Calculated properties

monoclinic mercurous sulfate [P2/c, #13], ε_biax = -2% in the (001) plane; rev-vdW-DF2; hole mass (harmonic mean over directions) 0.499 m_e; energy relative to the unstrained cell 2.578 meV/atom; mean in-plane stress, positive in tension -1.011 GPa
Cs3RbPt2Cl12 [P-4m2], +2.25% shear strain between [001] and [100]; DFT-PBEsol (remark: doubtful); hole mass (harmonic mean over directions) 3.538 m_e
hexagonal BeIn2P2S [P-6m2, #187]; DFT-PBE (remark: doubtful: the gap is so narrow that the bands may be inverted); hole mass (harmonic mean over directions) 0.363 m_e
trigonal lanthanum scandate [P3m1, #156]; DFT-PBEsol; hole mass (harmonic mean over directions) 1.971 m_e